DFT results

MS2 predicts that AuIn3 (space group Fm-3m, #225) (on the lattice of In3Ga) (remark: doubtful) has an average v_F of 11.13 10⁵ m/s.